Computed values

formula & symmetry & system & method & remark & result \\
\hline
dipotassium trisulfide & Cmc2$_1$ & - & r²SCAN+rVV10 & - & average surface energy γ$_{avg}$ of the Wulff particle 0.32 J/m^2 \\
Ag$_2$SnTeS$_2$ & Imm2 & - & r²SCAN+rVV10 & - & E$_f$ -0.23 eV atom⁻¹ \\
Ca$_3$Pd$_2$Zn$_3$ & Cmcm & - & DFT (r2SCAN) & - & density 5.08 g/cm3; ΔE vs. competing phases 21 meV per atom; atomization energy per atom 2.89 eV atom⁻¹; D(E$_F$) 0.47 per eV per atom \\
ordered HgTe$_{0.25}$Se$_{0.75}$(120) & Pmn2$_1$ & - & r²SCAN+rVV10 & - & specific surface energy 0.24 J/m^2 \\
beta-silver gallate & - & neutral V$_\text{O}$, at the O-rich extreme & hybrid DFT (HSE06) & - & defect formation energy 3.07 eV \\
ZnIn2SnO6 & Ibca & carriers: electrons & HSE06 with spin-orbit coupling where it matters, over all directions & - & CBM effective mass 0.24 mₑ \\
Pt$_5$CdAs(113) & P4/mmm & - & DFT (r2SCAN) & - & specific surface energy 1.37 J/m^2 \\
Ag$_2$HgSiTe$_2$S$_2$ & C2 & - & r²SCAN+rVV10 & - & E$_f$ -0.24 eV atom⁻¹ \\
KCdAsO$_4$(011) & Pnma & - & DFT (r2SCAN) & - & specific surface energy 0.62 J/m^2 \\
BiTa$_3$O$_9$ & P2$_1$/m & - & hybrid DFT (HSE06) & - & E$_f$ -2.62 eV atom⁻¹ \\
Ca$_4$ZrN$_4$ & P$\bar{1}$ & Nb$_\text{Zr}$ & a hydrogen-like model (on r²SCAN's band mass) & a hydrogen-like estimate & HSE06 donor ionization energy 0.03 eV; deepest defect transition level measured from the nearer of the VBM and CBM (HSE06) 0.03 eV \\
NbSe$_7$F$_{48}$ & R$\bar{3}$ & - & HSE06+D3 & the magnetic order is undecided & largest site-resolved magnetic moment 0.17 μB; magnetisation μ$_{0M}$ 0.01 T \\
Mg8In & I4/mmm & - & DFT (r2SCAN) & - & atomic volume 22.5 Å³ per atom \\
BWO & Aea2 & - & an optimally tuned hybrid with spin-orbit coupling & - & calculated energy band gap 3.49 eV \\
ordered Sn$_{0.75}$Ge$_{0.25}$O$_2$ & Immm & O$_\text{i}$ & the study of a defect (r²SCAN, against HSE06's band edges) & - & mid-gap defect formation energy in the most favourable chemical-potential limit 3.58 eV; formation energy of the interstitial with the Fermi level at midgap, referenced to the pure element 2.48 eV \\
La2Cu(SeO3)4 & P21/c & - & DFT (r2SCAN) & - & atomic volume 15.8 Å³ per atom \\